Computed values

Calculations on the reaction O-H* + LaCp3 → O-La(C5H5)2* + CpH (LaCp3 = tris(cyclopentadienyl)lanthanum) on amorphous HfO2 with 6.7 OH per 100 Å² of surface (1.19 nm² cell) with r²SCAN+rVV10 (remark: not checked against measurements; one patch of a glass that a learned potential made) yield a ΔE, separated reactants → adsorbed products of -1.75 eV, an overall reaction energy, separated reactants to separated products of -1.22 eV and an energy required to desorb the gaseous product of 0.53 eV.